Calculated properties

Task: estimate the PET-OMAD-S (machine-learned potential) result for Ca2GaSb [Amm2].
Answer: average volume per atom 26.9 Å3/atom

Task: estimate the MACE-MPA-0 (machine-learned potential) result for WMoRuCo [Pmmm].
Answer: average volume per atom 14.0 Å3/atom

Q: What does LAK give for a two-dimensional structure of PbSe (+1% biaxial strain in its plane)?
A: The directional harmonic mean hole mass ⟨1/m_h*⟩⁻¹ is 0.154 m_0.

Task: estimate the LDA result for YFe2CoH6 [Amm2].
Answer: magnetic moment 0.21 μ_B/atom

Q: What does LDA give for Zn2SiGeP4 [Pc]?
A: The theoretical band gap is 0.99 eV.

Q: What does WC give for CrWN2 [P63/mmc] (remark: doubtful)?
A: The N(E) within ~0.4 eV of E_F is 0.630 states/eV per atom.

Q: What does EAM (force field) give for hcp Mg [P63/mmc] (remark: without LO-TO splitting)?
A: The highest optical phonon frequency at Γ is 321 1/cm.
In experiments on it, the highest zone-centre phonon is 7.23 THz (hcp, 290 K, Γ3+ mode, from force-constant fit to measured phonon data).

Q: What does SevenNet-l3i5+D3(BJ) (machine-learned potential) give for Hf3SnS8 [P-3m1] (+3% biaxial strain in the (0001) plane)?
A: The average volume per atom is 22.6 Å3/atom.